DFT results

According to PBEsol ΔSCF on r2SCAN+rVV10 geometries, an In atom (bonded to 3 C, and to 3 Ir of the surface) of intact adsorbed InMe3 on (111) surface of iridium with 25% of its fcc hollows occupied by oxygen in a 2×2 superstructure (coverage 0.98 per nm²) (remark: not checked against measurements; at best metastable, as a reacted form is lower) has a core-level In 3d5/2 binding-energy shift (relative to In bonded to 3 C in gaseous InMe3, after adding the adsorbate-free surface's work function) of -2.18 eV.
At the r2SCAN+rVV10 level, Ca-doped SrHfO3 perovskite (2 Ca replacing Sr per 8 f.u.) (one quasi-random cell, stress-free, space group P21/m) (remark: not checked against measurements) shows a normalised weight w_O at the valence band edge of 0.93, a normalised weight w_Hf at the valence band edge of 0.05, a Hf-projected weight of the conduction band edge of 0.83, a Sr-projected weight of the conduction band edge of 0.09 and an O-projected weight of the conduction band edge of 0.07.
According to r2SCAN+rVV10, a free-standing (101) slab of polar orthorhombic (Pca21) HfO2 with 8 cation layers (polar axis c, with 1 × (O replaced by NH) on each face per 36 Å² cell) (remark: not checked against measurements; it may have no barrier to the lower form; only metastable) has a Δd_7,8/d_bulk (cation layers counted from the positive-polarization face) of -14.4 %.
At the HSE06 hybrid DFT level, the F_i–S_Si complex in c-silicon (in its lowest form at each charge) shows a Fermi level above EV at which the stable charge state changes between +1 and 0, for a hydrostatic volume change of -1.5% of 1.072 eV, a Fermi level above EV at which the stable charge state changes between +1 and 0, for a hydrostatic volume change of +1.5% of 1.106 eV and a defect level E(+1/0) − Ev in the most stable orientation, uniaxially stressed along [110] to -1% strain of 1.006 eV.
According to r2SCAN meta-GGA, the P-doped (11-22)[1-100] symmetric tilt GB in hcp Ru (substituting for Ru 1.2 Å from the boundary plane, one solute atom per 0.95 nm²) (remark: this method missed its lab check) has an E_seg relative to a substitutional site in bulk Ru (negative if bound) of -0.64 eV.
At the HSE06 on r2SCAN+rVV10 geometries level, Ti-doped polar orthorhombic ZrO2 (Pca2₁) with Ti on 6.25% of cation sites ((111) film at +3% biaxial strain, one quasi-random Zr30Ti2O64 cell) (remark: not checked against measurements; the polar phase is strongly distorted) shows a computed band gap Eg (counting any defect levels) of 4.76 eV.
At the HSE06-D3(BJ)//r2SCAN+rVV10 level, the reaction [C4H10N]* + MoO2Cl2 → Cl* + [C4H10N]MoO2Cl at a full inhibitor layer of butylamine (bound by BuNH2 + OH* → C4H10N* + H2O; 3.6 per nm²) on amorphous Al2O3 surface with an OH density of 7.2 nm⁻² (1.11 nm² cell) (remark: not checked against measurements; one patch of a glass that a learned potential made; the separated products may be too high; the slab has a lower form) shows an overall energy change of reaction from isolated reactants to isolated products of -0.19 eV.
At the r2SCAN meta-GGA level, a Zn atom (bonded to 4 O; 2.60 Å from the defect) at an O vacancy (charge +2; the missing O was bonded to 4 Zn; nearest metals Zn at 1.9 Å, Zn at 2.3 Å, Zn at 2.3 Å, Zn at 2.6 Å and Zn at 3.1 Å) in In-Zn-O in the amorphous phase (In:Zn at. ratio 1:5) (remark: such values missed their lab check; a learned potential made the glass) shows a zinc-67 quadrupolar coupling C_Q of -19.3 MHz and an electric field gradient asymmetry parameter of 0.69.
According to detailed balance with unit sticking on optB88-vdW//rev-vdW-DF2, SiCl3N(CH3)2 adsorption on Si-terminated MnP-type RhSi(011), axes ordered b < a < c (remark: the same calculation in rev-vdW-DF2 missed its lab check on binding energies) has a log10(kd/s⁻¹) for desorption at 200 °C of 7.5, a log10(kd/s⁻¹) for desorption at 300 °C of 9.4 and a log10(kd/s⁻¹) for desorption at 400 °C of 10.7.
According to r2SCAN-D4//ωB97X-D3(BJ), gaseous WF4(OH)⁻ (triplet, anion of: tetrafluoro(hydroxo)tungsten) (remark: the singlet is spin-contaminated, so the true gap may differ much; a ground state's spin is unsure) has an Eel(S = 0) − Eel(S = 1) of -0.03 eV.
At the DFT-LDA level, Al-substituted rutile TiO2 (8-f.u. supercell, 2 Al_Ti, 1 oxygen vacancy) (lowest arrangement found, (110) film at +1% biaxial strain, space group Cm, the ideal rutile cell's axes a ≤ b, single domain at 0 K and fixed strain) (remark: the same calculation in r2SCAN+rVV10 missed its lab check; the cell is polar, so this may be a frozen ferroelectric's response; undoped rutile TiO2 comes out much too soft) shows an out-of-plane differential permittivity averaged over fields from −1 to +1 MV/cm of 44.4, an out-of-plane induced polarization at 1 MV/cm (stiffer sense) of 3.19 μC/cm2 and a stored energy density U (E = 1 MV/cm, out of plane, stiffer polarity) of 1.54 J/cm³.
According to ωB97X-D3(BJ), the gas-phase reaction HfCp2Cl2 + Si(OH)3(Si(OH)3) → Hf(Si(OH)3)Cp2Cl + SiCl(OH)3 (second reactant: a molecular model of an oxygen vacancy, which is an Si-Si bond; surface modeled: silica) has a first reactant's reacting Hf–Cl bond length of 2.41 Å, a first-reactant Mayer bond order for the Hf–Cl bond that undergoes reaction of 1.03, a Hirshfeld atomic charge on hafnium in reactant 1 of 0.51 e, an interatomic distance of the second reactant's Si–Si bond involved in the reaction of 2.32 Å, a second-reactant Si–Si Mayer bond order for the bond that reacts of 0.88 and a partial atomic charge (Hirshfeld) on the reacting silicon of the second reactant of 0.42 e.
According to ωB97M-V/SMD//B3LYP-D4 with no outer waters, the monocation [LaF(OH)(H2O)6]⁺ in water solution (distorted dodecahedral, singlet) has a highest occupied molecular orbital (HOMO) energy of -10.192 eV, an E_LUMO (possibly a diffuse state) of 0.346 eV, a solvation energy ΔE_solv in implicit solvent of -418.0 kJ/mol and a μ (center-of-mass origin) of 3.21 D.
According to HSE06 on r2SCAN geometries, a Ga atom (bonded to 4 O; to 5 O without the defect; 3.73 Å from the defect) at interstitial H (charge +1; as a hydroxyl; nearest metals Ga at 2.5 Å, In at 2.8 Å, In at 2.9 Å, In at 3.0 Å and In at 3.0 Å) in InGaZnO4 in a low-density amorphous state at 4.75 g/cm³ (remark: such values missed their lab check; a learned potential made the glass; includes a lasting rearrangement of the glass) has a ⁷¹Ga C_Q of -14.7 MHz.
At the PBE0-D3(BJ) level, the gas-phase reaction SiMe2(NH2)2 → SiMe2(NH2) + NH2 (remark: not checked against measurements) shows a bond dissociation enthalpy (BDE) at 298 K of 438.2 kJ/mol and a reaction entropy at a temperature of 298 K and a pressure of 1 bar of 167 J/(mol K).
At the rev-vdW-DF2 level, the reaction TaHBr4* → TaBr4* + H* on Al-terminated Al3Ta(110) (remark: this method puts whole depositions too far uphill) shows a ΔEr (each adsorbed species calculated separately) of 0.02 eV.